{"compound": "ordered Zn₈GaSe₁.₅S₃Te₄.₅", "space_group": "#1", "system": "close dopant pair", "method": "PET-OMat-S+D3(BJ) (machine-learned potential)", "binding energy Eb of the defect pair (negative for attraction) [eV]": -0.592}
{"compound": "Si₆CN₇", "space_group": "#6", "system": "middle dopant pair", "method": "SevenNet-l3i5 (machine-learned potential)", "binding energy Eb of the defect pair (negative for attraction) [eV]": -0.201}
{"compound": "Hf₄S₅ClSe₂", "space_group": "#156", "system": "two solute atoms far from each other", "method": "r2SCAN+D3(BJ)", "binding energy Eb of the defect pair (negative for attraction) [eV]": -0.004}
{"compound": "Th4Al7Zn", "space_group": "P2/m", "system": "far pair", "method": "PET-OMat-S (machine-learned potential)", "binding energy Eb of the defect pair (negative for attraction) [eV]": 0.007}